crystal; case; theory; remark; result
adsorbate-free GaN(101̄0); ordered monolayer of the thiol C6H6S (R-SH → RS* + H*, R = phenyl, H* on a surface anion), molecular coverage 4.06 nm⁻², 2 per periodic cell; rev-vdW-DF2; -; "avg. no. of bonds to substrate 1.5 per molecule; average S(molecule)–Ga(surface) bond distance 2.42 Å"
amorphous In-Zn oxide (In:Zn = 1:2); "O atom (bonded to 2 In and 2 Zn; 2.23 Å from the defect) at an O vacancy (charge +2; the missing O was bonded to 5 Zn; nearest metals Zn at 2.0 Å, Zn at 2.1 Å, Zn at 2.1 Å, Zn at 2.5 Å and Zn at 2.5 Å)"; HSE06 on r2SCAN geometries; "such values missed their lab check; a learned potential made the glass; includes a lasting rearrangement of the glass"; ¹⁷O C_Q 2.69 MHz
dissociation of adsorbed MoOI₃ into MoI₃* and O* on Si-terminated Mo₅Si₃(110); -; rev-vdW-DF2; this method puts whole depositions too far uphill; energy change of the surface reaction, each species adsorbed on its own -1.33 eV
F on N's site with added H near the interface of Si3N4 on the polar faces of GaN; depth 6.1 Å in the GaN, Ga-polar (0001) face against Si₃N₄, interface 1; HISS; "one site in one model; not checked against measurements"; energy of reaction for passivation, with the atomic chemical potential fixed by H₂ molecules and EF at the centre of the GaN band gap (negative if energy is released) 0.77 eV